Calculated properties

At the LAK ΔSCF on r2SCAN geometries level, a Zn atom (neighbours O at 1.95, 1.99 and 2.03 Å; H at 1.65 Å; nearest metal Ga at 2.74 Å; 1.65 Å from the defect) at an O vacancy holding one H (charge -1; as H on metal; the missing O was bonded to 2 Ga and 1 Zn; nearest metals Ga at 1.4 Å, Ga at 1.4 Å, Zn at 1.9 Å, Ga at 3.8 Å and In at 3.8 Å) in low-density amorphous InGaZnO$_{4}$ (5.24 g/cm³) (remark: not checked against measurements; a learned potential made the glass; metals trap two of the electrons, and in HSE06 such forms are almost never as stable as charge +1; without the cell's charged background, about 0.2 eV higher per unit of positive charge) shows a Zn 2p core-level binding energy shift relative to the Zn average in the defect-free film of -0.01 eV.